Simulation summary

Li2SiAs2 (No. 72) by DFT-r2SCAN => mean Bader charge (Li) 0.88 e, mean Bader charge (Si) 1.20 e, mean Bader charge (As) -1.49 e